DFT results

When KYHgTe3 (potassium yttrium mercury telluride) (Cmcm) is calculated with the study of doping limits (r²SCAN+rVV10, against HSE06's band edges), the p-type doping limit above the valence-band top is -0.22 eV and the n-type doping limit below the conduction-band bottom is 0.47 eV. When Lu3Sb5O12 (I-43m) is calculated with the study of doping limits (r²SCAN, against HSE06's band edges), the p-type doping limit above the valence-band top is 1.00 eV and the n-type doping limit below the conduction-band bottom is 1.19 eV. We ran the study of doping limits (r²SCAN, against HSE06's band edges) on Mg4BeGa6Al4Te20 (C2) and found that its p-type doping limit above the valence-band top is 0.86 eV, its n-type doping limit below the conduction-band bottom is 0.75 eV and its lower doping limit is 0.75 eV. When CsGaSe2-mC64 is calculated with the study of doping limits (r²SCAN, against HSE06's band edges), the p-type doping limit above the valence-band top is -0.14 eV and the n-type doping limit below the conduction-band bottom is 0.08 eV. When Li2BaTiSe4 (I-42m) is calculated with the study of doping limits (r²SCAN+rVV10, against HSE06's band edges), the p-type doping limit above the valence-band top is 0.22 eV, the n-type doping limit below the conduction-band bottom is 0.90 eV and the lower doping limit is 0.22 eV. When TlPt3O4 (thallium platinum oxide) (Fm-3m) is calculated with the study of doping limits (r²SCAN, against HSE06's band edges), the p-type doping limit above the valence-band top is -0.07 eV and the n-type doping limit below the conduction-band bottom is 0.49 eV. When CsKSn2O3 (cesium potassium tin oxide) (R-3m) is calculated with the study of doping limits (r²SCAN+rVV10, against HSE06's band edges), the p-type doping limit above the valence-band top is -0.72 eV. When HgGeF6 (R-3) is calculated with the study of doping limits (r²SCAN, against HSE06's band edges), the p-type doping limit above the valence-band top is 0.59 eV and the n-type doping limit below the conduction-band bottom is 0.12 eV. When pyrite-type CdO2 is calculated with the study of doping limits (r²SCAN, against HSE06's band edges), the p-type doping limit above the valence-band top is -0.80 eV, the n-type doping limit below the conduction-band bottom is 1.25 eV and the lower doping limit is -0.80 eV. When Ho2Cu3ScO6 (P63/mcm) is calculated with the study of doping limits (r²SCAN, against HSE06's band edges), the p-type doping limit above the valence-band top is -0.19 eV and the n-type doping limit below the conduction-band bottom is 2.04 eV. When Li2CdGeSe4 (Pmn2_1) is calculated with the study of doping limits (r²SCAN+rVV10, against HSE06's band edges), the p-type doping limit above the valence-band top is 0.69 eV, the n-type doping limit below the conduction-band bottom is 0.61 eV and the lower doping limit is 0.61 eV. When kotoite-type Cd3(BO3)2 is calculated with the study of doping limits (r²SCAN, against HSE06's band edges), the p-type doping limit above the valence-band top is 0.72 eV and the n-type doping limit below the conduction-band bottom is -0.21 eV. When monoclinic GeO2 (P2_1/c) is calculated with the study of doping limits (r²SCAN, against HSE06's band edges), the p-type doping limit above the valence-band top is 1.03 eV and the n-type doping limit below the conduction-band bottom is -1.22 eV. We ran the study of doping limits (r²SCAN+rVV10, against HSE06's band edges) on Li2Ca2SbAs (Pmc2_1) and found that its p-type doping limit above the valence-band top is -0.78 eV and its n-type doping limit below the conduction-band bottom is -0.24 eV. We ran the study of doping limits (r²SCAN, against HSE06's band edges) on rutile TiO2 (P4_2/mnm) and found that its p-type doping limit above the valence-band top is 1.24 eV and its n-type doping limit below the conduction-band bottom is -0.35 eV. When Li2HgSiSe4 (P21) is calculated with the study of doping limits (r²SCAN+rVV10, against HSE06's band edges), the p-type doping limit above the valence-band top is 0.86 eV, the n-type doping limit below the conduction-band bottom is 1.11 eV and the lower doping limit is 0.86 eV. When RbLaO2 (rubidium lanthanum oxide) (R-3m) is calculated with the study of doping limits (r²SCAN, against HSE06's band edges), the p-type doping limit above the valence-band top is 0.87 eV and the n-type doping limit below the conduction-band bottom is 0.84 eV. We ran the study of doping limits (r²SCAN, against HSE06's band edges) on CsRbSn2O3 (cesium rubidium tin oxide) (R-3m) and found that its p-type doping limit above the valence-band top is -0.80 eV. When BaYCuTe3 (barium yttrium copper telluride) (Cmcm) is calculated with the study of doping limits (r²SCAN, against HSE06's band edges), the p-type doping limit above the valence-band top is -0.26 eV and the n-type doping limit below the conduction-band bottom is 0.37 eV. When Si16BC14N (I-42m) is calculated with the study of doping limits (r²SCAN, against HSE06's band edges), the p-type doping limit above the valence-band top is 1.98 eV, the n-type doping limit below the conduction-band bottom is 0.30 eV and the lower doping limit is 0.30 eV. We ran the study of doping limits (r²SCAN+rVV10, against HSE06's band edges) on Tl4CaTe3 (thallium calcium telluride) (I4/mcm) and found that its p-type doping limit above the valence-band top is -0.76 eV and its n-type doping limit below the conduction-band bottom is 0.55 eV. When RaZrO3 (radium zirconium oxide) (Pm-3m) is calculated with the study of doping limits (r²SCAN, against HSE06's band edges), the p-type doping limit above the valence-band top is 0.92 eV. When AlGeTe (R-3m) is calculated with the study of doping limits (r²SCAN+rVV10, against HSE06's band edges), the p-type doping limit above the valence-band top is -0.65 eV. When AgMg2AlTe4 (I-42m) is calculated with the study of doping limits (r²SCAN+rVV10, against HSE06's band edges), the p-type doping limit above the valence-band top is 0.62 eV, the n-type doping limit below the conduction-band bottom is 1.08 eV and the lower doping limit is 0.62 eV. We ran the study of doping limits (r²SCAN+rVV10, against HSE06's band edges) on CdZn3S4 (cadmium zinc sulfide) (Pmn2_1) and found that its p-type doping limit above the valence-band top is -0.40 eV and its n-type doping limit below the conduction-band bottom is 0.07 eV. We ran the study of doping limits (r²SCAN, against HSE06's band edges) on LuIn3O6 (lutetium indium oxide) (Ia-3) and found that its p-type doping limit above the valence-band top is 0.93 eV and its n-type doping limit below the conduction-band bottom is -1.30 eV. When CdIn2GeN4 (I-42m) is calculated with the study of doping limits (r²SCAN, against HSE06's band edges), the p-type doping limit above the valence-band top is 2.04 eV and the n-type doping limit below the conduction-band bottom is -1.82 eV. When MgZnGa4Te8 (magnesium zinc gallium telluride) (P-4) is calculated with the study of doping limits (r²SCAN, against HSE06's band edges), the p-type doping limit above the valence-band top is 0.68 eV, the n-type doping limit below the conduction-band bottom is 0.56 eV and the lower doping limit is 0.56 eV. When SmScS3 (samarium scandium sulfide) (Pnma) is calculated with the study of doping limits (r²SCAN, against HSE06's band edges), the p-type doping limit above the valence-band top is -0.20 eV, the n-type doping limit below the conduction-band bottom is 0.11 eV and the higher doping limit is 0.11 eV. When HfTiSe3S (Pm) is calculated with the study of doping limits (r²SCAN+rVV10, against HSE06's band edges), the p-type doping limit above the valence-band top is -0.10 eV and the n-type doping limit below the conduction-band bottom is -0.52 eV. When Mo2TeI2 (Cmcm) is calculated with the study of doping limits (r²SCAN+rVV10, against HSE06's band edges), the p-type doping limit above the valence-band top is -0.74 eV and the n-type doping limit below the conduction-band bottom is 0.60 eV. When LaZnSbO (R-3m) is calculated with the study of doping limits (r²SCAN, against HSE06's band edges), the p-type doping limit above the valence-band top is -1.00 eV.